Computed values

crystal & symmetry & system & method & remark & result \\
\hline
ordered PtS$_{0.5}$Se$_{1.5}$ & P-3m1 & - & DFT (r2SCAN) & doubtful: it includes the strain energy of another functional's geometry & enthalpy of formation -0.5 eV atom⁻¹ \\
Ta2CrRu & P4/mmm & - & DFT (PBEsol) & - & mean density of states in a window of roughly ±0.2 eV centred on E$_F$ 0.392 states/eV per atom; mean Fermi velocity ⟨v$_F$⟩ 3.624 10⁵ m/s; G$_{VRH}$ 105.3 GPa; Hill Young's modulus E$_H$ 278.6 GPa; elastic constant C$_{11}$ 457.3 GPa; elastic constant C$_{12}$ 165.2 GPa \\
ZrMo$_5$C$_6$ & P4/mmm & - & PET-MAD-S 1.6 (machine-learned potential) & - & volume per atom 11 Å^3/atom \\
SrMgPtGe2 & I-4m2 & +2.25% biaxial strain in the (001) plane, other dimensions held & BEEF-vdW & - & mean density of states in a window of roughly ±0.2 eV centred on E$_F$ 0.387 states/eV per atom; strain energy 8.477 meV atom⁻¹; direction-averaged in-plane stress σ$_{ip}$ (positive for tension) 2.778 GPa \\